{"compound": "bare Cu(111)", "system": "tricarbonyl(trimethylenemethane)ruthenium adsorbed on a full inhibitor layer of hexafluoroacetylacetone (enol) (bound by Hhfac → C5HO2F6* + ½ H2; 2.7 per nm²), less one molecule per cell,, 1.48 nm² cell, gas at 10 Pa", "method": "transition-state theory on r²SCAN+rVV10", "remark": "not checked against measurements; the inhibitors move aside, over an unknown barrier; with estimated vibrations", "log10 of the equilibrium fractional coverage by the intact molecule, ignoring reactions (250 °C)": -1.5}
{"compound": "clean W(110)", "system": "H2 adsorbed on a full inhibitor layer of diethyl sulfide (bound by Et2S → C2H5S* + C2H5*; 2.7 per nm²), 1.48 nm² cell, gas at 10 Pa", "method": "transition-state theory on optB88-vdW//r²SCAN+rVV10", "remark": "r2SCAN+rVV10 missed its lab check on layers' densities and losses; the reference surface relaxed to a lower form", "log10 of the equilibrium fractional coverage by the intact molecule, ignoring reactions (250 °C)": -5.8}
{"compound": "bare TiN(100)", "system": "tricarbonyl(trimethylenemethane)ruthenium adsorbed on a full inhibitor layer of dichlorodimethylsilane (bound by SiMe2Cl2 → SiC2H6Cl* + Cl*; 1.7 per nm²), 1.78 nm² cell, gas at 10 Pa", "method": "transition-state theory on rev-vdW-DF2//r²SCAN+rVV10", "remark": "not checked against measurements; its electronic state is in doubt; with estimated vibrations", "log10 of the equilibrium fractional coverage by the intact molecule, ignoring reactions (250 °C)": -4.7}
{"compound": "amorphous Si2N2O with 1.7 NH2, 3.4 OH and 3.4 NH per nm²", "system": "bis(ethylcyclopentadienyl)ruthenium adsorbed on a full inhibitor layer of (dimethylamino)trimethylsilane (bound by SiMe3(NMe2) + H* → SiC3H9* + C2H7N; 2.5 per nm²), 1.18 nm² cell, gas at 10 Pa", "method": "transition-state theory on optB88-vdW//r²SCAN+rVV10", "remark": "not checked against measurements; one patch of a glass that a learned potential made; the slab has a lower form; with estimated vibrations", "log10 of the equilibrium fractional coverage by the intact molecule, ignoring reactions (250 °C)": -6.8}